{"formula": "S solute at the Σ9 (111)/(-1-15)[1-10] asymmetric tilt GB in fcc Cu", "case": "Cu-site substitution, d = 1.5 Å from the GB plane, GB area per solute 1.00 nm²", "xc": "r2SCAN meta-GGA", "remark": "this method missed its lab check", "segregation energy ΔE_seg from a bulk Cu substitutional site (negative if bound) [eV]": -0.44}
{"formula": "loss of one Cl atom from adsorbed SiH2Cl2 to the Ir(111) surface, leaving SiH2Cl* and Cl*", "xc": "harmonic transition-state theory on rev-vdW-DF2", "remark": "this method missed its lab check on barriers; it probably has a faster way to split; only an estimate, as no saddle converged; a reactant or product has no intact minimum", "log10 of the reverse rate constant in s⁻¹ at 300 °C, per site at unit coverages": 0.4}